| compound | space group | case | functional | remark | result |
|---|---|---|---|---|---|
| LiPtAuGa | F-43m | - | GGA-PBE | without LO-TO splitting | highest zone-center phonon frequency 331 cm-1 |
| Mg2Sc2AlGaO8 | Pm | +1.6% uniaxial strain along [100], other dimensions held | DFT-LDA | - | mean electron effective mass 0.45 m_e |
| Sr3P2As4I4 | P3m1 | - | GGA-PBE | - | density of states within about 0.4 eV of the Fermi level 0.604 states/eV per atom |
| Pb2GeSe3 | P-3m1 | - | SCAN | doubtful: it includes the strain energy of another functional's geometry | formation energy -0.41 eV/atom |
| SnBr2 (tin dibromide) | - | 2D form | DFT-LDA | - | electron affinity 4.23 eV |
| Mn3P2O10 | P21/c | - | PBE+U | - | largest spin moment on one atom 3.970 μB |
| Pb3CdSn2S6 | Cmmm | -0.75% biaxial strain in the (100) plane | MACE-MPA-0 (machine-learned potential) | - | energy relative to the unstrained cell 1.095 meV/atom; mean in-plane stress, positive in tension -0.944 GPa |
| CdZn3Cr4O12 | Im-3 | - | PBE+U | - | largest spin moment on one atom 2.340 μB |
| In3AlP2As2 | Cm | - | GGA-PBEsol | - | volume 25.4 Å³/atom |
| NiSi (nickel monosilicide) | Pmmn | +2.4% biaxial strain in the (010) plane | SevenNet-0 (machine-learned potential) | doubtful: it relaxed to a cell whose proportions differ from the given one's by over 8% | energy relative to the unstrained cell 4.457 meV/atom; mean in-plane stress, positive in tension 2.489 GPa |
| NbSSe | P3m1 | +1.6% biaxial strain in the (0001) plane | PBE+D3(BJ) | - | calculated band gap 0.00 eV |
| HfSnS2Se2 | P3m1 | -2.25% uniaxial strain along [11-20] | rVV10 | without LO-TO splitting | highest zone-center phonon frequency 312 cm-1 |
| zinc-blende SiSn | - | - | GGA-PBE | - | energy relative to the Cm structure -11.28 meV/atom |
| YScO3 (yttrium orthoscandate) | Imma | - | MACE-MPA-0 (machine-learned potential) | - | energy relative to the R-3c structure -34.28 meV/atom |
| In4Ga4SSe7 | P3m1 | +1.5% biaxial strain in the (0001) plane, other dimensions held | PBEsol+D3 | doubtful: the gap is so narrow that the bands may be inverted | hole mass (harmonic mean over directions) 0.386 m_e |
| TiPdAgAl | F-43m | on the lattice of TiPdAgGa | GGA-PBEsol | - | mean distance to the nearest neighbour 2.704 Å; mean distance from the Al site to its 8 nearest neighbours 2.704 Å |